First-principles data

AlSi3 on amorphous HfO2
functional: r²SCAN with HSE06 band edges
remark: a learned potential made the glass; doubtful
p-type SBH: 4.44 eV

film of δ-NbN(100) on RbLaSe$_{2}$(10$\bar{1}$4)
functional: r²SCAN+rVV10
shortest nearest-neighbor distance across the interface: 2.52 Å
interface dipole Δ: 0.466 eV

HfW$_{2}$(111) on La$_{4}$Ti$_{3}$O$_{12}$(0001)
functional: r²SCAN+rVV10 with HSE06 band edges
remark: this method failed a lab check: a barrier's change between two metals on one substrate
n-type SBH: 0.514 eV
p-type SBH: 3.98 eV

film of Ta$_{3}$N$_{5}$(001) on ScAlN$_{2}$(100) [wurtzite (11-20)]
functional: r²SCAN+rVV10
work of separation W$_{sep}$: 2.47 J m-2
shortest nearest-neighbor distance across the interface: 1.93 Å
interface dipole Δ: 0.761 eV

Fd-3m ZnGa2O4(100) on P-4m2 AlInP2(001) [zincblende (100)], fit 3
functional: r²SCAN+rVV10 with HSE06 band edges
valence band offset E$_{v}$(ZnGa$_{2}$O$_{4}$) − E$_{v}$(AlInP$_{2}$): -2.84 eV
conduction band offset E$_{c}$(ZnGa$_{2}$O$_{4}$) − E$_{c}$(AlInP$_{2}$): -0.609 eV

CaPtF$_{6}$(01$\bar{1}$2)/Cu$_{3}$TaSe$_{4}$(110) heterostructure
functional: r²SCAN+rVV10 with HSE06 band edges
valence band offset E$_{v}$(CaPtF$_{6}$) − E$_{v}$(Cu$_{3}$TaSe$_{4}$): -3.43 eV
conduction band offset E$_{c}$(CaPtF$_{6}$) − E$_{c}$(Cu$_{3}$TaSe$_{4}$): -1.18 eV

Cd on top of SiGe(001)
functional: r2SCAN
specific interfacial energy: 0.653 J m-2

P63/mmc Mg(10-11) on I4/mcm Ta2Ni(101)
functional: r²SCAN+rVV10
work of separation W$_{sep}$: 3.04 J m-2
shortest nearest-neighbor distance across the interface: 2.49 Å
work function of Mg minus that of Ta$_{2}$Ni: -0.0742 eV

film of Sb$_{2}$Te$_{3}$(0001) on Nb$_{2}$O$_{5}$(100)
functional: r²SCAN+rVV10
work of separation W$_{sep}$: 0.294 J m-2
shortest nearest-neighbor distance across the interface: 3.14 Å
interface dipole Δ: -0.227 eV

Ta(110)/anatase-type TiO$_{2}$(001) interface
functional: r²SCAN+rVV10
remark: this method failed a lab check: a work of adhesion's change between two substrates
work of separation W$_{sep}$: 2.81 J m-2
work of adhesion W$_{ad}$ (at most 2γ_metal): 2.81 J m-2
wetting angle θ: 91.0 °

Fm-3m CoSi2(111) on Fm-3m Co2MnSi(111)
functional: r²SCAN+rVV10
work of separation W$_{sep}$: 6.08 J m-2
shortest nearest-neighbor distance across the interface: 2.31 Å
work function of CoSi$_{2}$ minus that of Co$_{2}$MnSi: 1.18 eV

film of Ar(111) on rhombohedral Al$_{2}$O$_{3}$(0001)
functional: r²SCAN+rVV10
work of separation W$_{sep}$: 0.204 J m-2
shortest nearest-neighbor distance across the interface: 2.96 Å
interface dipole Δ: -0.462 eV